Simulation summary

compound; symmetry; functional; one-third of the trace of the high-frequency dielectric tensor; long-wavelength index of refraction (isotropic average); birefringence (n_e − n_o)
NaLaScNbO6; R3; r²SCAN; 4.079; 2.019; -0.041